With DFT (r2SCAN), we obtain for Ag5GaPd6 (Immm, no. 71) a net magnetic moment μ of 0.00 Bohr magnetons per atom.